Calculated properties

crystal & space group & case & method & remark & result \\
\hline
AgCu$_{8}$ & R$\bar{3}$, No. 148 & (10$\bar{1}$1) surface plane, 7.6 Å thick & hybrid DFT (HSE06) & - & density of states within about 0.2 eV of the Fermi level 0.244 states/eV per atom \\
Sc$_{4}$BBrCl$_{4}$ & C2/m, No. 12 & neutral Va$_\text{Sc}$ (next to 1 B and 5 Cl), 30 atoms/cell & HISS & - & density of states within about 0.4 eV of the Fermi level 0.198 states/eV per atom \\
Rb2TiBrI5 & I4mm & neutral I-on-Br antisite, 36-atom cell, from the pure elements & DFT-PBEsol & - & formation energy 0.5 eV \\
Fe$_{4}$Pt$_{3}$Ni & P4/mmm, No. 123 & (110) surface plane, 3.8 Å thick & PBEsol+DMFT & - & largest lasting moment of a d shell in the paramagnet 2.859 μB; largest instantaneous moment of a d shell 2.997 μB \\
NbMo$_{2}$RuN$_{4}$ & P3m1, No. 156 & neutral Va$_\text{Nb}$, 32-atom host supercell, chemical potentials taken from the elemental phases & hybrid DFT (HSE06) & doubtful: it includes the strain energy of another functional's geometry & formation energy 3.4 eV \\
ordered Cd$_{0.8}$Zn$_{0.2}$S$_{0.2}$Te$_{0.8}$ & Imm2, No. 44 & (100) surface plane, 8.9 Å thick & DFT-PBEsol & doubtful: the cells may differ in a second way, such as a distortion that only some of them made, so their differences needn't come from the stated change & ionization energy 5.2 eV \\
SrLaNiO$_{4}$ & Cmcm, No. 63 & - & DFT (r2SCAN) & - & lattice constant a 5.413 Å; lattice constant b 12.24 Å; lattice constant c 5.427 Å \\
cubic magnesium silicide & - & Sb$_\text{Si}$, on 1 of 16 sublattice sites & DFT (r2SCAN) & - & lattice constant a 6.361 Å; mean distance from the doped site to its 8 nearest neighbours 2.906 Å; change in volume per atom 1.088 % \\
CaMg$_{8}$Al$_{4}$ & C2/m, No. 12 & neutral Ca$_\text{i}$, 26 atoms/cell & hybrid DFT (HSE06) & - & density of states within about 0.4 eV of the Fermi level 0.369 states/eV per atom \\
ScZrRuFe & F-43m & (110) surface, 4.5 Å film & DFT (r2SCAN) & doubtful: it includes the strain energy of another functional's geometry & surface energy 1.8 J/m2 \\
La$_{2}$LuScO$_{6}$ & P$\bar{6}$m2, No. 187 & Y$_\text{Lu}$, on 1 of 4 sublattice sites & r2SCAN+D3(BJ)-ATM & - & theoretical widest gap near the Fermi level 3.629 eV; theoretical gap between filled and empty levels 3.629 eV \\
hcp nickel & - & Si$_\text{Ni}$, on 1 of 36 sublattice sites & PBEsol+DMFT & - & largest lasting moment of a d shell in the paramagnet 0.336 μB; largest instantaneous moment of a d shell 1.044 μB \\